crystal; symmetry; system; theory; remark; result
CsCNS; Pnma; +2.4% shear strain between [010] and [001]; PET-OMAD-S+D3(BJ) (machine-learned potential); -; "E(ε) − E(0) 0.044 meV atom⁻¹; shear stress τ 0.029 GPa"
Sr2AlTaO6; C2/m; +1.5% uniaxial strain along [010]; DFT (PBEsol); -; "E(ε) − E(0) 2.181 meV atom⁻¹; uniaxial normal stress (compression negative) 4.131 GPa"
ordered Ge0.125Si0.875; R3m; -1.5% biaxial strain in the (0001) plane; PET-OMAD-S (machine-learned potential); -; "E(ε) − E(0) 5.427 meV atom⁻¹; avg. in-plane stress (+ = tension) -2.923 GPa"
Sn3SeO6; P-1; -0.8% biaxial strain in the (001) plane; rev-vdW-DF2; -; "E(ε) − E(0) 0.577 meV atom⁻¹; avg. in-plane stress (+ = tension) -0.532 GPa"
SnPbSTe; Pmm2; +1% biaxial strain in the (001) plane; DFT (LDA); -; "E(ε) − E(0) 1.650 meV atom⁻¹; avg. in-plane stress (+ = tension) 0.921 GPa"
Al4CuAu; I422; +1% uniaxial strain along [001]; MACE-MPA-0 (machine-learned potential); -; "E(ε) − E(0) 0.728 meV atom⁻¹; uniaxial normal stress (compression negative) 1.392 GPa"
ordered Hf0.5Zr0.5O2; P2_1/c; +1.12% shear strain between [001] and [010]; SevenNet-l3i5 (machine-learned potential); -; "E(ε) − E(0) 0.822 meV atom⁻¹; shear stress τ 1.804 GPa"
Zr3O; R32; -3% uniaxial strain along [11-20], other dimensions held; SevenNet-0 (machine-learned potential); -; "E(ε) − E(0) 7.405 meV atom⁻¹; uniaxial normal stress (compression negative) -4.665 GPa"
half-Heusler yttrium platinum bismuth; -; -4.5% biaxial strain in the (111) plane; DFT (r2SCAN); -; "E(ε) − E(0) 60.82 meV atom⁻¹; avg. in-plane stress (+ = tension) -8.852 GPa"
beta-dilithium sulfate; P2_1/c; -0.75% uniaxial strain along [010]; r2SCAN+D3(BJ); -; "E(ε) − E(0) 0.110 meV atom⁻¹; uniaxial normal stress (compression negative) -0.390 GPa"
GaCaGeH; P3m1; +2% biaxial strain in the (0001) plane; PET-OMAD-S (machine-learned potential); -; "E(ε) − E(0) 6.049 meV atom⁻¹; avg. in-plane stress (+ = tension) 2.735 GPa"
Ni3CoFe4; P4mm; +2.4% biaxial strain in the (100) plane, other dimensions held; PET-OMat-S (machine-learned potential); -; "E(ε) − E(0) 16.41 meV atom⁻¹; avg. in-plane stress (+ = tension) 9.344 GPa"
PbF2; Fm-3m; +1.5% biaxial strain in the (111) plane; DFT (PBEsol); -; "E(ε) − E(0) 2.175 meV atom⁻¹; avg. in-plane stress (+ = tension) 1.408 GPa"
ordered Ga0.5Al0.5P0.75As0.25; Amm2; -1.2% uniaxial strain along [010]; DFT (LDA); -; "E(ε) − E(0) 1.236 meV atom⁻¹; uniaxial normal stress (compression negative) -1.626 GPa"
1T-stannic selenide; -; +1.5% uniaxial strain along [1-100]; DFT (LDA); -; "E(ε) − E(0) 1.632 meV atom⁻¹; uniaxial normal stress (compression negative) 1.400 GPa"
Ga2Al3YN6; P3m1; -3.6% biaxial strain in the (0001) plane, other dimensions held; DFT (PBEsol); -; "E(ε) − E(0) 48.88 meV atom⁻¹; avg. in-plane stress (+ = tension) -24.41 GPa"
Si2CGe; P3m1; -1.5% biaxial strain in the (0001) plane; PET-OMAD-S (machine-learned potential); -; "E(ε) − E(0) 3.307 meV atom⁻¹; avg. in-plane stress (+ = tension) -2.445 GPa"
NbZr2Hf2N5; I4/mmm; +1% biaxial strain in the (110) plane; PET-OMat-S (machine-learned potential); -; "E(ε) − E(0) 4.165 meV atom⁻¹; avg. in-plane stress (+ = tension) 5.522 GPa"
ordered Ge0.625Si0.375; P3m1; +3% biaxial strain in the (0001) plane; AM05; -; "E(ε) − E(0) 21.45 meV atom⁻¹; avg. in-plane stress (+ = tension) 4.904 GPa"
NdFeNi4; P-6m2; -3.6% uniaxial strain along [0001], other dimensions held; MACE-MPA-0 (machine-learned potential); -; "E(ε) − E(0) 16.36 meV atom⁻¹; uniaxial normal stress (compression negative) -10.59 GPa"
Ta2O5 (tantalum(V) oxide); Cm; +3% shear strain between [010] and [001]; DFT (r2SCAN); -; "E(ε) − E(0) 2.217 meV atom⁻¹; shear stress τ 1.826 GPa"
W2MoO9; Cmmm; +3% biaxial strain in the (001) plane; DFT (PBEsol); -; "E(ε) − E(0) 35.47 meV atom⁻¹; avg. in-plane stress (+ = tension) 12.25 GPa"
cubic strontium titanium oxide; Pm-3m; +1.6% biaxial strain in the (110) plane; PET-OMAD-S (machine-learned potential); -; "E(ε) − E(0) 6.551 meV atom⁻¹; avg. in-plane stress (+ = tension) 5.428 GPa"
SnTiBa2O6; Amm2; +1.6% uniaxial strain along [001]; rigid-ion Morse (force field); doubtful; "E(ε) − E(0) 2.430 meV atom⁻¹; uniaxial normal stress (compression negative) 3.611 GPa"